DFT results

At the ωB97M-V//r²SCAN+rVV10 level, the reaction [C5H7O2]* + Hf(OtBu)4 → OtBu* + [C5H7O2]Hf(OtBu)3 (Hf(OtBu)4 = tetrakis(tert-butoxo)hafnium) at a full inhibitor layer of acetylacetone (enol) (bound by Hacac + NH2* → C5H7O2* + NH3; 3.4 per nm²) on amorphous Si3N4 with 4.3 NH2 and 4.3 NH per nm² (1.16 nm² cell) (remark: not checked against measurements; crowded by its periodic images; from a constrained structure, not a true saddle; its edge-sharing tetrahedra may be unusually reactive; one patch of a glass that a learned potential made; the slab has a lower form) shows an activation barrier (from the adsorbed state) of 6.98 eV. At the ωB97M-V//r²SCAN+rVV10 level, the reaction FC6H4NH2 → C6H5FN* + H* (by N-H scission, opening one of the surface's Si-O bonds) on amorphous SiO₂ with 4.1 OH per 100 Å² of surface (1.45 nm² supercell) (remark: r2SCAN+rVV10 missed its lab check on barriers; one patch of a glass that a learned potential made; the slab has a lower form) shows an activation barrier (from the adsorbed state) of 1.76 eV and a transition-state energy (relative to the separated reactants) of 0.61 eV. According to HSE06-D3(BJ)//r²SCAN+rVV10, the reaction O-H* + SiMe3(NMe2) → O-SiMe3* + HNMe2 (first ligand exchange) on Si(100)-(2×1), with one OH and one H on each dimer, and every OH on the same side of the row (1.18 nm² cell) (remark: r2SCAN+rVV10 missed its lab check on barriers) has an activation barrier (from the adsorbed state) of 0.60 eV, a transition-state energy (relative to the separated reactants) of -0.25 eV, a reverse barrier (from the adsorbed products) of 1.11 eV and an overall barrier (largest rise from any state to a later one, desorption included) of 0.60 eV. At the r²SCAN+rVV10 level, the reaction O-H* + MoO2Cl2 → O-MoO2Cl* + HCl (first ligand exchange) on hydroxylated monoclinic HfO2(001), with 7.6 bridging OH per nm² (1.06 nm² cell) (remark: this method missed its lab check on barriers; a lower path may exist) shows an activation barrier (from the adsorbed state) of 1.83 eV, a transition-state energy (relative to the separated reactants) of -0.27 eV and a reverse barrier (from the adsorbed products) of 1.55 eV. According to optB88-vdW//r²SCAN+rVV10, the reaction C6H18NSi2* + H2O → SiMe3(NHSiMe3) + OH* at a full inhibitor layer of hexamethyldisilazane (bound by SiMe3(NHSiMe3) → Si2C6H18N* + ½ H2; 2.0 per nm²) on W(110) (clean surface) (1.48 nm² supercell) (remark: r2SCAN+rVV10 missed its lab check on layers' densities and losses; a higher saddle may lie on the way; includes a rearrangement of the surface; some of the layer's molecules broke further as it was packed) has an activation barrier (from the adsorbed state) of 0.67 eV. At the HSE06-D3(BJ)//r²SCAN+rVV10 level, the reaction SiH3CH3(g) → SiH2CH3* + H* (dissociative adsorption; SiH2CH3 goes to the C atom and H to the Si atom) at an atom of a step's edge and a top atom bonded to it (bare Si and bare C) on otherwise H-terminated 4H-SiC(0001̄) with bilayer steps (2.62 nm² surface cell) (remark: r2SCAN+rVV10 missed its lab check on barriers) shows an activation barrier (from the adsorbed state) of 0.19 eV, a transition-state energy (relative to the separated reactants) of -0.46 eV, a reverse barrier of 2.91 eV and an overall barrier (largest rise from any state to a later one) of 0.19 eV. According to r²SCAN+rVV10, the reaction Cl* + H* → HCl(g) (recombinative desorption) at the two atoms of one dimer (Ge-Cl and Ge-H) on otherwise clean Si0.5Ge0.5(001)-2×1, strained to the lattice of Si (−2.0%) (2.36 nm² cell) (remark: this method missed its lab check on barriers; one random arrangement of the alloy; the reference surface relaxed to a lower form) has an activation barrier of 1.71 eV, a reverse barrier (from the adsorbed products) of 0.07 eV and an overall barrier (largest rise from any state to a later one, desorption included) of 1.87 eV. At the RPBE//r²SCAN+rVV10 level, the etch step *Ti + *OH + HF(g) → *Ti-F + H2O(g) (HF turning OH into H2O; once the site has reacted with 1 HF) on clean (101) surface of anatase TiO₂ (1.16 nm² surface cell) (remark: not checked against measurements; the barrier may be largely the molecule's release from another site) shows an activation barrier (from the adsorbed state) of 0.29 eV, a transition-state energy (relative to the separated reactants) of 0.07 eV and a reverse barrier (from the adsorbed products) of 0.53 eV. At the RPBE//r²SCAN+rVV10 level, the reaction SiMe3(NEt2) → SiMe3* + NEt2* (SiMe3(NEt2) = (diethylamino)trimethylsilane) on bare Cu(111) (0.88 nm² cell) (remark: r2SCAN+rVV10 missed its lab check on barriers; crowded by its periodic images) shows an activation barrier (from the adsorbed state) of 2.67 eV and a transition-state energy (relative to the separated reactants) of 3.43 eV. According to HSE06-D3(BJ)//r²SCAN+rVV10, the ligand transfer F* + HBr → Br* + HF, which hands Br to a top Al atom (originally bonded to 3 O and 3 F) on fluorinated alpha-Al₂O₃(0001), 15.3 F/nm² (1.37 nm² surface cell) (remark: r2SCAN+rVV10 missed its lab check on barriers; a lower path may exist) has an activation barrier (from the adsorbed state) of 3.38 eV, a transition-state energy (relative to the separated reactants) of 3.17 eV, a reverse barrier (from an intermediate) of 2.15 eV and an overall barrier (largest rise from any state to a later one, desorption included) of 3.38 eV. According to HSE06-D3(BJ)//r²SCAN+rVV10, the reaction Mo(CO)6 → Mo(CO)5* + CO on (3 NH₂ + 1 NH₃) per 4 top Al atoms on AlN(0001) (1.00 nm² supercell) (remark: r2SCAN+rVV10 missed its lab check on barriers; the polar slab has an unscreened field) has an activation barrier (from the adsorbed state) of 1.37 eV and a transition-state energy (relative to the separated reactants) of 0.89 eV. According to r²SCAN+rVV10, the reaction SiPh(OMe)3 → C9H13O3Si* + H* (by C-H scission; SiPh(OMe)3 = trimethoxy(phenyl)silane) on Mo(110) (clean surface) (1.12 nm² supercell) (remark: this method missed its lab check on barriers; crowded by its periodic images) has an activation barrier (from the adsorbed state) of 0.86 eV and a transition-state energy (relative to the separated reactants) of -3.63 eV.